DFT results

Calculations on a neutral vacancy on the Ga sublattice (site 2 of 3) in Ba-Pt-Zn-Ga compound Ba2PtZn3Ga4 (P-4m2, no. 115) (30-atom cell) with r²SCAN yield an electronic density of states near the Fermi level (within about 0.4 eV) of 0.450 states/eV per atom.
Calculations on W on the Nb site in C2 N2 Nb1 Zr3 (R-3m, no. 166) (1 in 4) with PBEsol+DMFT yield a largest persistent d-electron local moment in the paramagnet of 0.037 μ_B and a maximum equal-time d-shell moment of 1.654 μ_B.